zirconium diboride (ZrB2) (P6/mmm), vacancy-mediated Pd diffusion, substituting for Zr, as a complex with a vacant Zr site by optB86b-vdW on r²SCAN geometries (remark: the same calculation in r2SCAN missed its lab check; may not be converged with the cell's size) => extrinsic diffusion activation energy (fixed vacancy concentration) 4.19 eV
Mo3Si (Pm-3n), Bi migration by the vacancy mechanism, on Mo's site, paired with a vacancy of Mo by optB86b-vdW on r²SCAN geometries (remark: the same calculation in r2SCAN missed its lab check; an upper bound) => extrinsic diffusion activation energy (fixed vacancy concentration) 1.34 eV
purple plague (AuAl2) (Fm-3m), vacancy-mediated Pd diffusion, substituting for Al, as a complex with a vacant Al site by RPBE on r²SCAN geometries (remark: the same calculation in r2SCAN missed its lab check) => extrinsic diffusion activation energy (fixed vacancy concentration) 0.63 eV
Mo3Al (Pm-3n), vacancy-mediated Re diffusion, substituting for Mo, as a complex with a vacant Mo site by RPBE on r²SCAN geometries (remark: the same calculation in r2SCAN missed its lab check; an upper bound) => extrinsic diffusion activation energy (fixed vacancy concentration) 3.14 eV
Ti2AlC (P63/mmc), vacancy-mediated Ge diffusion, substituting for Al, as a complex with a vacant Al site by RPBE on r²SCAN geometries (remark: the same calculation in r2SCAN missed its lab check) => extrinsic diffusion activation energy (fixed vacancy concentration) 0.73 eV
tantalum nitride (TaN) (P-6m2), vacancy-mediated Mn diffusion, substituting for N, as a complex with a vacant N site by optB86b-vdW on r²SCAN geometries (remark: the same calculation in r2SCAN missed its lab check) => extrinsic diffusion activation energy (fixed vacancy concentration) 2.91 eV
niobium monocarbide (NbC) (Fm-3m), vacancy-mediated In diffusion, substituting for C, as a complex with a vacant C site by RPBE on r²SCAN geometries (remark: the same calculation in r2SCAN missed its lab check; the ideal crystal is unstable in this method) => extrinsic diffusion activation energy (fixed vacancy concentration) 2.62 eV
tungsten carbide (WC) (P-6m2), vacancy-mediated Zn diffusion, substituting for C, as a complex with a vacant C site by r2SCAN (remark: this method missed its lab check) => extrinsic diffusion activation energy (fixed vacancy concentration) 2.69 eV
NiSi (Pnma), Ir migration by the vacancy mechanism, starting from Ir on Si's site and a vacancy of Si, whose lowest pair has Ir moved to Ni's site, axes b < a < c by r2SCAN (remark: this method missed its lab check) => extrinsic diffusion activation energy (fixed vacancy concentration) 0.58 eV
titanium disilicide (TiSi2) (Cmcm), vacancy-mediated Sn diffusion, on the Si site, paired with a V_Si, axes a < c < b by r2SCAN (remark: this method missed its lab check) => extrinsic diffusion activation energy (fixed vacancy concentration) 0.62 eV
niobium disilicide (NbSi2) (P6222), vacancy-mediated Ca diffusion, substituting for Si, as a complex with a vacant Si site by optB86b-vdW on r²SCAN geometries (remark: the same calculation in r2SCAN missed its lab check) => extrinsic diffusion activation energy (fixed vacancy concentration) 0.46 eV
platinum dialuminide (PtAl2) (Fm-3m), vacancy-mediated Rh diffusion, substituting for Al, as a complex with a vacant Al site by RPBE on r²SCAN geometries (remark: the same calculation in r2SCAN missed its lab check) => extrinsic diffusion activation energy (fixed vacancy concentration) 1.02 eV